{"formula": "CaLaTi2O6", "sg": "Pc", "xc": "r2SCAN+U", "elastic constant (C11) [GPa]": 292, "elastic constant (C12) [GPa]": 141, "elastic constant (C13) [GPa]": 134, "elastic constant (C22) [GPa]": 278, "elastic constant (C23) [GPa]": 110, "elastic constant (C33) [GPa]": 283}
{"formula": "monoclinic Ga₃Ni₇", "sg": "C2/m", "xc": "r²SCAN", "elastic constant (C11) [GPa]": 322, "elastic constant (C12) [GPa]": 161, "elastic constant (C13) [GPa]": 111, "elastic constant (C22) [GPa]": 271, "elastic constant (C23) [GPa]": 162, "elastic constant (C33) [GPa]": 307}
{"formula": "Mn2TaTe6", "sg": "C2/m", "xc": "r2SCAN+rVV10", "elastic constant (C11) [GPa]": 42.4, "elastic constant (C12) [GPa]": 27.5, "elastic constant (C13) [GPa]": 20.8, "elastic constant (C22) [GPa]": 73.9, "elastic constant (C23) [GPa]": 15.0, "elastic constant (C33) [GPa]": 70.9}
{"formula": "monoclinic Au₂GeSr₂", "sg": "C2/m", "xc": "r²SCAN", "elastic constant (C44) [GPa]": 18.8, "elastic constant (C55) [GPa]": 22.4, "elastic constant (C66) [GPa]": 17.1, "elastic constant (C15) [GPa]": -5.9, "elastic constant (C25) [GPa]": -4.9, "elastic constant (C35) [GPa]": -11.7}
{"formula": "monoclinic Co₃CrO₈", "sg": "C2/m", "xc": "r2SCAN+U+rVV10", "elastic constant (C46) [GPa]": 36.7}
{"formula": "orthorhombic Al₂Ba₃Si₂", "sg": "Immm", "xc": "r²SCAN", "elastic constant (C11) [GPa]": 94.0, "elastic constant (C12) [GPa]": 14.3, "elastic constant (C13) [GPa]": 18.8, "elastic constant (C22) [GPa]": 67.8, "elastic constant (C23) [GPa]": 24.0, "elastic constant (C33) [GPa]": 62.1}
{"formula": "orthorhombic AlNiPdPt", "sg": "Pmmm", "xc": "r²SCAN", "elastic constant (C11) [GPa]": 256, "elastic constant (C12) [GPa]": 183, "elastic constant (C13) [GPa]": 171, "elastic constant (C22) [GPa]": 300, "elastic constant (C23) [GPa]": 146, "elastic constant (C33) [GPa]": 299}
{"formula": "AgAsF6", "sg": "R-3", "xc": "r²SCAN", "elastic constant (C15) [GPa]": 7.0}
{"formula": "monoclinic Cr₂O₈Sr₃", "sg": "C2", "xc": "r2SCAN+U", "elastic constant (C46) [GPa]": -5.2}
{"formula": "Ca2GeS3", "sg": "Immm", "xc": "r²SCAN", "elastic constant (C44) [GPa]": 29.6, "elastic constant (C55) [GPa]": 62.1, "elastic constant (C66) [GPa]": 30.0}
{"formula": "triclinic Ba₂Cu₂F₁₂Ga", "sg": "P1̄", "xc": "r²SCAN", "elastic constant (C24) [GPa]": 1.0, "elastic constant (C25) [GPa]": 0.6, "elastic constant (C26) [GPa]": -3.1, "elastic constant (C34) [GPa]": -3.1, "elastic constant (C35) [GPa]": -3.0, "elastic constant (C36) [GPa]": -3.5}
{"formula": "tetragonal Ca₃Pt₄Sc", "sg": "P4/mmm", "xc": "r²SCAN", "elastic constant (C11) [GPa]": 112, "elastic constant (C12) [GPa]": 82.4, "elastic constant (C13) [GPa]": 70.3, "elastic constant (C33) [GPa]": 125, "elastic constant (C44) [GPa]": 40.1, "elastic constant (C66) [GPa]": 41.4}
{"formula": "orthorhombic Au₆Ca₅La", "sg": "Cmmm", "xc": "r²SCAN", "elastic constant (C11) [GPa]": 90.7, "elastic constant (C12) [GPa]": 40.0, "elastic constant (C13) [GPa]": 43.7, "elastic constant (C22) [GPa]": 93.7, "elastic constant (C23) [GPa]": 43.3, "elastic constant (C33) [GPa]": 87.1}
{"formula": "tetragonal Fe₂IrNi₉", "sg": "P4/mmm", "xc": "r²SCAN", "elastic constant (C11) [GPa]": 303, "elastic constant (C12) [GPa]": 185, "elastic constant (C13) [GPa]": 176, "elastic constant (C33) [GPa]": 306, "elastic constant (C44) [GPa]": 132, "elastic constant (C66) [GPa]": 140}
{"formula": "orthorhombic GeNiSc", "sg": "Pnma", "xc": "r²SCAN", "elastic constant (C44) [GPa]": 86.1, "elastic constant (C55) [GPa]": 65.9, "elastic constant (C66) [GPa]": 56.5}
{"formula": "monoclinic Fe₄MoO₁₅Sr₅", "sg": "C2/m", "xc": "r2SCAN+U", "elastic constant (C11) [GPa]": 276, "elastic constant (C12) [GPa]": 105, "elastic constant (C13) [GPa]": 102, "elastic constant (C22) [GPa]": 290, "elastic constant (C23) [GPa]": 87.8, "elastic constant (C33) [GPa]": 295}
{"formula": "triclinic BaCuO₈Se₂", "sg": "P1̄", "xc": "r²SCAN", "elastic constant (C44) [GPa]": 25.2, "elastic constant (C55) [GPa]": 33.4, "elastic constant (C66) [GPa]": 34.2, "elastic constant (C14) [GPa]": -14.1, "elastic constant (C15) [GPa]": -5.9, "elastic constant (C16) [GPa]": 6.1}
{"formula": "orthorhombic CrRu", "sg": "Cmmm", "xc": "r²SCAN", "elastic constant (C11) [GPa]": 294, "elastic constant (C12) [GPa]": 194, "elastic constant (C13) [GPa]": 87.3, "elastic constant (C22) [GPa]": 305, "elastic constant (C23) [GPa]": 174, "elastic constant (C33) [GPa]": 347}
{"formula": "tetragonal NiRuSb₂Zr₂", "sg": "I4̄2d", "xc": "r²SCAN", "elastic constant (C11) [GPa]": 248, "elastic constant (C12) [GPa]": 88.6, "elastic constant (C13) [GPa]": 88.6, "elastic constant (C33) [GPa]": 247, "elastic constant (C44) [GPa]": 69.5, "elastic constant (C66) [GPa]": 68.9}
{"formula": "triclinic Ba₃O₆W", "sg": "P1̄", "xc": "r²SCAN", "elastic constant (C11) [GPa]": 133, "elastic constant (C12) [GPa]": 62.6, "elastic constant (C13) [GPa]": 75.9, "elastic constant (C22) [GPa]": 110, "elastic constant (C23) [GPa]": 55.8, "elastic constant (C33) [GPa]": 148}
{"formula": "CaC2-type C₂Lu", "sg": "I4/mmm", "xc": "r²SCAN", "elastic constant (C11) [GPa]": 218, "elastic constant (C12) [GPa]": 83.0, "elastic constant (C13) [GPa]": 24.3, "elastic constant (C33) [GPa]": 549, "elastic constant (C44) [GPa]": 10.1, "elastic constant (C66) [GPa]": 101}
{"formula": "rhombohedral Cl₄Cs₆O", "sg": "R3̄c", "xc": "r2SCAN+rVV10", "elastic constant (C11) [GPa]": 25.0, "elastic constant (C12) [GPa]": 10.3, "elastic constant (C13) [GPa]": 9.9, "elastic constant (C33) [GPa]": 31.0, "elastic constant (C44) [GPa]": 9.7, "elastic constant (C14) [GPa]": -0.7}
{"formula": "ScPdAgGa", "sg": "F-43m", "xc": "r²SCAN", "elastic constant (C11) [GPa]": 133, "elastic constant (C12) [GPa]": 113, "elastic constant (C44) [GPa]": 39.2}
{"formula": "orthorhombic CoIn₂Y", "sg": "Cmcm", "xc": "r²SCAN", "elastic constant (C44) [GPa]": 50.6, "elastic constant (C55) [GPa]": 82.5, "elastic constant (C66) [GPa]": 36.0}